Calculated properties

Calculations on substitutional Ga on the Cd site in Mg$_{3}$CdTe$_{4}$ (P$\bar{4}$3m, cubic) (atomically ordered alloy) with DD-RSH-CAM yield a Ga–Te nearest-neighbour bond length for charge +1 of 2.65 angstrom and a displacement of Ga from the lattice site in charge state +1 of 0.01 angstrom.